First-principles data

r2SCAN+rVV10 run on initially bare InP(110), after adsorbing 5.4 I per nm², 1.47 nm² cell (remark: a rebuilt layer, which a real surface needn't reach; this method missed its lab check on level shifts) finished: shift of the vacuum level from the unmodified surface (against the potential deep in the slab) = 1.03 eV
HSE06//r2SCAN+rVV10 run on Ge(111) with top-site H termination (one H per top Ge atom) and 7.2 F per nm² substituted for H, A = 1.25 nm² per surface cell (remark: r2SCAN+rVV10 missed its lab check on level shifts) finished: shift of the vacuum level from the unmodified surface (against the potential deep in the slab) = 2.97 eV
HSE06//r2SCAN+rVV10 run on initially clean, siloxane-terminated α-quartz SiO2(0001) surface after adsorption of 2.8 HBr molecules per nm², A = 1.44 nm² per surface cell (remark: a rebuilt layer, which a real surface needn't reach) finished: shift of the vacuum level from the unmodified surface (against the potential deep in the slab) = -0.33 eV
HSE06//r2SCAN+rVV10 run on initially bare diamond(100), with symmetric dimers (2×1), after adsorbing 7.9 HCl per nm², A = 1.01 nm² per surface cell (remark: r2SCAN+rVV10 missed its lab check on level shifts; r2SCAN+rVV10's magnetism here may be an artefact) finished: shift of the vacuum level from the unmodified surface (against the potential deep in the slab) = -0.43 eV